Simulation summary

With r2SCAN+rVV10, we obtain for the etch step *MoOF3 + *F → MoOF4(g) (the Mo is an adatom, and takes F from the terrace) on Mo(110) at a terrace loading of 0.9 F/nm² (in-plane supercell area: 1.12 nm2) (remark: other bonds change too) a transition-state Bader charge of the reacting F atom of -0.75 e.
With r2SCAN+rVV10, we obtain for the ligand transfer F* + SiHCl(CH3)2 → Cl* + SiHF(CH3)2, which hands Cl to a top Hf atom (originally bonded to 6 F) on glassy HfF4 (in-plane supercell area: 1.39 nm2) (remark: one site of one small amorphous model) a transition-state Bader charge of the reacting F atom of -0.79 e, a transition-state Bader charge of the reacting Hf atom of 2.86 e, a transition-state Bader charge of the reacting Si atom of 2.89 e and a transition-state Bader charge of the reacting Cl atom of -0.66 e.